Calculated properties

When the gas-phase reaction SiHF3 → SiF2 + HF is calculated with ωB97M-V//PBE0-D3(BJ) (remark: this method missed its lab check on main-group barriers), the ΔH‡_298 (single step) is 353.1 kJ/mol.
We ran DFT-r2SCAN on the tetragonal (P42/nmc) phase of ZrO2 doped with Bi on 18.8% of cation sites, with 4.69% of the O sites vacant for charge compensation (0 GPa, Zr26Bi6O61 quasirandom supercell, single configuration) (remark: the same calculation in r2SCAN+rVV10 missed its lab check; a more distorted form of the stress-free polar phase is lower; the tetragonal cell has distorted in this method) and found that its energy referenced to the polar Pca21 structure is -14.8 meV per formula unit.